DFT results

| crystal | symmetry | system | theory | remark | result |
|---|---|---|---|---|---|
| amorphous In-Zn oxide (In:Zn = 2:1) | - | Zn atom (bonded to 3 O; to 4 O without the defect; 2.43 Å from the defect) at interstitial H (charge -1; as a hydroxyl; nearest metals Zn at 2.4 Å, Zn at 2.6 Å, In at 2.7 Å, In at 2.8 Å and In at 2.8 Å) | r2SCAN | such values missed their lab check; a learned potential made the glass; it may ionize in a larger cell; metals trap two of the electrons, and in HSE06 such forms are almost never as stable as charge +1; the sign means little, as η is near 1 | zinc-67 quadrupolar coupling C_Q 12.7 MHz; electric-field-gradient (EFG) asymmetry η 0.97 |
| isolated Ag adatom on Rh(111) at an A step (square microfacet) | - | - | transition-state theory on PBEsol | the same calculation in r2SCAN+rVV10 missed its lab check on barriers; only a scale, as the barrier is under 3 kT | Γ_hop per path on the terrace at 100 °C 7.9e+10 s⁻¹; Γ_hop per path on the terrace at 250 °C 1.8e+11 s⁻¹; Γ_hop per path on the terrace at 400 °C 2.8e+11 s⁻¹ |
| InGaZnO4 | P2/m, No. 10 | F(i)–Li(Zn) pair, cation-ordered structure, total magnetic moment 3 μB for q = +1 and 2 μB for q = 0, metastable configuration at q = 0 | DD-r2SCAN | the same atoms are lower as another defect; from an extrapolated curve; such barriers missed their lab check, and real ones can be far lower | classical electron trapping barrier from configuration-coordinate potential energy curves, defect charge +1 before capture 0.49 eV; Marcus electron-capture barrier, q = +1 0.75 eV; classical hole capture barrier at charge 0 from the configuration coordinate diagram 0.01 eV; nonradiative hole capture barrier in the Marcus approximation, charge state 0 before capture 0.03 eV |
| Os2Al3 | I4/mmm, No. 139 | freestanding [110]-oriented nanowire, 0.77 nm in diameter,, 15 atoms/cell, cell formula Al9Os6, 300 K, I ∥ wire axis | PBEsol on rescaled r2SCAN geometries | not checked against measurements | conductance in the ballistic limit 5.17 G₀; ballistic electrical conductance divided by cross-section area 0.859 ×10¹⁵ S/m²; bulk-normalized ballistic conductance per area 1.48; relative conductivity σ/σ_bulk (constant-τ approximation, same τ for both) 0.850; G↑/(G↑ + G↓) in the ballistic limit (↑ = majority spin) 48 % |
| amorphous SiO2 with 4.1 F per nm² | - | etch step (*O)2SiF2 + CF3(g) → (*O)SiF2(CF3) + *O• (CF3• breaking the Si-O back bond, from the Si side; once the site has reacted with 1 HF), at a site where one Si atom starts bonded to F at 1.56, F at 1.57, O at 1.60, O at 1.60 Å, 1.45 nm² cell | HSE06-D3(BJ)//r2SCAN+rVV10 with a ωB97M-V cluster correction | r2SCAN+rVV10 missed its lab check on barriers; one patch of a glass that a learned potential made; one site of one small amorphous model; semilocal DFT tends to lower or remove radicals' barriers; the surface is metastable, as it has a lower form | activation energy from the adsorbed state 2.68 eV; apparent activation barrier relative to the separated reactants 2.50 eV; reverse activation barrier, Ea,rev 0.26 eV; largest cumulative energy rise between any state and a later one on the reaction pathway 2.68 eV |
| perovskite PbTiO3 | - | (111) film at 0% biaxial strain, space group Cm, pseudocubic axes a ≤ b ≤ c, single domain at 0 K and fixed strain | r2SCAN+rVV10 with PBEsol's Born charges and ε∞ | this method missed its lab check; the cell is polar, so this may be a frozen ferroelectric's response | average total (electronic + ionic) dielectric constant 245; static dielectric constant perpendicular to the film 180; εs along a 351; static permittivity εb 351; static relative permittivity along the c axis 32.9 |
| amorphous oxide of In and Ga in the atomic ratio 1:5 | - | O atom (bonded to 1 In and 2 Ga; 2.89 Å from the defect) at an O vacancy holding one H (charge -1; as H on metal; the missing O was bonded to 3 Ga; nearest metals Ga at 1.6 Å, Ga at 1.8 Å, Ga at 2.5 Å, Ga at 3.4 Å and Ga at 3.6 Å) | LAK on r2SCAN geometries | such values missed their lab check; a learned potential made the glass; metals trap two of the electrons, and in HSE06 such forms are almost never as stable as charge +1 | C_Q (e²qQ/h) of ¹⁷O 5.00 MHz |
| an O vacancy near the interface of Al2O3 on In-terminated InP(001) | - | 1.1 Å into the amorphous Al2O3 from interface 1, the upper cation-terminated (001) face of InP against Al2O3, at a site bonded to 2 Al + 1 In | HISS | one site in one model; the same calculation in HSE06 missed its lab check | ε(+1/0) − E_VBM, InP 1.38 eV |